At the HSE06 level, Ir2In5 (space group C2/c, no. 15) shows a calculated electronic band gap of 0.00 eV.
At the PBEsol level, a Fe6Ga(0001) slab (space group R-3m, no. 166) (17.1 Å film) shows an E_surf of 3.22 J/m².
At the PET-OMAD-S (machine-learned potential) level, Na2LiRhH6 (space group Fm-3m) shows a Voigt–Reuss–Hill shear modulus of 32.95 GPa, an E_VRH of 77.82 GPa, an elastic stiffness constant C11 of 78.55 GPa, an elastic stiffness constant C12 of 21.71 GPa, an elastic stiffness constant C44 of 36.37 GPa and a Poisson's ratio νH in the Hill approximation of 0.181.
According to HSE06, W3MoGe2Si6 (space group C2/m) has a DOS within ~0.4 eV of EF of 0.077 states/eV per atom.
According to PBEsol, a Vac_V^0 center (site 2 of 5) in V12MnAl3 (space group Pmmm, no. 47) (32-atom cell, from the pure elements) has a defect formation enthalpy ΔHf of 2.28 eV.
At the r2SCAN level, a Mg2CuAl(11-20) slab (space group P63/mmc, no. 194) (10.9 Å film) shows an E_surf of 1.01 J/m².
At the r2SCAN level, a Cu_Pd^0 center (site 2 of 2) in Pd3Cu3Sn2 (space group Pmm2, no. 25) (32-atom cell) shows a DOS within ~0.4 eV of EF of 0.339 states/eV per atom.
According to PBEsol, a Sn_Ge^0 center (site 2 of 7) in ordered Sn0.375Ge0.4375Si0.1875 (space group Pm, no. 6) (32-atom cell) has a calculated electronic gap between occupied and empty levels of 0.000 eV.
At the N12 level, a Hf4C3(10-11) slab (space group R-3m, no. 166) (5.6 Å film) shows a DOS within ~0.2 eV of EF of 0.714 states/eV per atom.
According to PBEsol, an In4AlP4As(100) slab (space group I-4m2, no. 119) (8.3 Å film) has an average nearest-neighbor distance of 2.482 Å, a film thickness (nucleus to nucleus) of 7.006 Å and a minimum atomic pair distance r_min of 2.337 Å.
According to OFR2, a Ga_Ru^0 center in Sr2RuGa (space group R3m, no. 160) (28-atom cell, from the pure elements) (remark: doubtful: it includes the strain energy of another functional's geometry) has a defect formation enthalpy ΔHf of -0.86 eV.
According to HSE06, Sc3InGa2Al4N10 (space group C2) has a volume per atom of 12.2 Å3/atom.
At the r2SCAN level, a Nb_Pt center in B20 PtAl (1 in 16) shows a DOS within ~0.4 eV of EF of 0.307 states/eV per atom.
According to MACE-MPA-0 (machine-learned potential), BaMgGa4 (space group P6/mmm, no. 191) has a ΔEf of -0.36 eV per atom.
According to r2SCAN, a Nb11Mo(010) slab (space group Cmmm, no. 65) (6.9 Å film) has an E_surf of 2.28 J/m².
According to PBEsol, the (001) surface of MgLa3Al (space group Cmcm) (5.4 Å film) has an E_surf of 0.85 J/m².